YSc3O6 (space group R-3) / r2SCAN (remark: doubtful) / harmonic average of the effective mass of holes over crystal directions: 2.276 m0
SrBiPO6 (space group P312) / revTPSS (remark: doubtful) / harmonic average of the effective mass of holes over crystal directions: 4.549 m0